Computed values

DFT (PBEsol) gives Al4Au4TeSe7 (space group Pm) a direction-averaged hole mass m_h (harmonic mean) of 0.443 mₑ.
GFN1-xTB (tight binding) gives ordered In0.8Ga0.2N (space group I-4) (biaxially strained by +1.2% in the (001) plane) an average volume per atom of 16.5 Å³ per atom.
HSEsol predicts that Hf2Ag4Se5S (space group Pm) has a calculated band gap E_g of 1.47 eV.
DFT (r2SCAN) predicts that MnPd8 (space group I4/mmm) (antiferromagnetic order between adjacent (001) planes) (remark: doubtful: it includes the strain energy of another functional's geometry) has a total energy relative to the ferromagnetically initialized calculation of 36.97 meV per Mn atom.
rVV10 gives C2H4N2Se2 (space group P21/c) (at 2 GPa) a direction-averaged hole mass m_h (harmonic mean) of 1.676 mₑ.
DFT (PBEsol) gives Ti7Pt (space group Fm-3m) an average volume per atom of 16.2 Å³ per atom.
MACE-MPA-0 (machine-learned potential) predicts that CoRu2 (space group Cmcm) has an average volume per atom of 13.0 Å³ per atom.
r2SCAN+D3(BJ) predicts that Mg3Cu3P4 (space group P-43m) (on the lattice of Mg3Cu3As4) has a calculated band gap E_g of 0.00 eV.
DFT (r2SCAN) gives Ca2TeF2 (space group P-3m1) a m_e* of 0.55 mₑ.
AK13 predicts that AlGa4N2As3 (space group Imm2) has a calculated direct band gap of 0.926 eV.
DFT (r2SCAN) gives Cd3ZnS4 (space group R-3m) (at 12 GPa) an energy at which optical absorption first reaches 10 per micrometre of 3.401 eV, an optical reflectivity at a wavelength of 589 nm of 25.61 %, a n at 589 nm of 3.049, an extinction coefficient at 589 nm of 0.009, a n at 193 nm of 1.786 and an extinction coefficient at 193 nm of 2.433.
DFT (r2SCAN) predicts that ZnSiP2 (space group Pna21) (-1.5% uniaxial strain along [100]) has an average volume per atom of 18.7 Å³ per atom.
MACE-MPA-0 (machine-learned potential) gives Al3Sr3Si2SbO14 (space group P321) (biaxially strained by -1.5% in the (0001) plane) a total energy per atom referenced to zero strain of 3.266 meV atom⁻¹ and an average in-plane stress (tensile positive) of -2.704 GPa.
DFT-LDA gives Cu4Ni3Co (space group P-4m2) an incompressibility of 221 GPa.
DFT (PBEsol) predicts that CoRh3Bi4P4 (space group P1) (-3% biaxial strain in the (100) plane) (remark: doubtful: the average over energy may be far from the value at the Fermi level itself, and can even change the other way) has a density of states N(E) averaged over approximately E_F ± 0.4 eV of 0.229 states/eV per atom.
hybrid DFT (HSE06) predicts that Pd2PtCoSi5 (space group P3m1) (remark: doubtful: it includes the strain energy of another functional's geometry) has a ΔH_f of -0.30 eV/atom.
r2SCAN+D3(BJ) predicts that Ti2TaSe4Te2 (space group P3m1) (biaxially strained by +2% in the (0001) plane) has a total energy per atom referenced to zero strain of 8.745 meV atom⁻¹ and an average in-plane stress (tensile positive) of 2.819 GPa.
DFT (r2SCAN) predicts that SnCu4Sr (space group F-43m) (remark: without LO-TO splitting) has a top zone-centre optical mode of 209 cm-1.
hybrid DFT (HSE06) predicts that Nb5CN4 (space group R-3m) (remark: doubtful: it includes the strain energy of another functional's geometry) has a ΔH_f of -0.97 eV/atom.
DFT-LDA predicts that Li5PS4Cl2 (space group Amm2) (ε_[010] = -4.5%, uniaxial) has a m_e* of 1.21 mₑ.
Experiment gives unstrained ZnS (β, F-43m) a band gap of 3.66 eV. DFT (PBEsol) gives 15R-ZnS (space group R3m) (+1.5% uniaxial strain along [0001]) a calculated direct band gap of 2.049 eV.
DFT (PBEsol) gives CoMn2N (space group P-6m2) (at the lattice parameters of Mn2IrN) a total magnetic moment per atom of 0.70 μB per atom.
DFT (r2SCAN) gives Al2Ir (space group Fm-3m) (ε_[111] = -2%, uniaxial) an average volume per atom of 16.6 Å³ per atom.
DFT (r2SCAN) gives Na2InBiI6 (space group R3) (+0.5% biaxial strain in the (0001) plane) a direction-averaged hole mass m_h (harmonic mean) of 0.477 mₑ.
PET-OMAD-S (machine-learned potential) predicts that CdZn2Y2 (space group P4/mbm) (remark: without LO-TO splitting) has a top zone-centre optical mode of 205 cm-1.
HISS predicts that PuPt2 (space group Fd-3m) has a density of states N(E) averaged over approximately E_F ± 0.2 eV of 0.716 states/eV per atom, a spin polarization near the Fermi level of 64.98 % and a largest atomic spin magnetic moment of 5.024 μ_B.
mTASK predicts that BiHfLaO6 (space group P312) (remark: doubtful: the run may have ended in a false, metastable or unconverged electronic or spin state) has a calculated direct band gap of 3.240 eV.
hybrid DFT (HSE06) predicts that BiSF (space group P4/nmm) has a calculated direct band gap of 2.407 eV.
hybrid DFT (HSE06) gives In2Sc2YN5 (space group I4/mmm) a calculated direct band gap of 1.711 eV.
DFT (PBEsol) gives PdRhCoY4 (space group P2/m) a calculated band gap E_g of 0.00 eV.
CAM-B3LYP predicts that Zn4HgSeTe4 (space group Cm) (under an applied pressure of 6 GPa) has a calculated direct band gap of 4.642 eV.
rVV10 predicts that C6H4Br2O2Se (space group Pc) (under an applied pressure of 1 GPa) has a lowest q = 0 optical phonon frequency ν_opt (minus sign if imaginary) of 28.61 cm-1.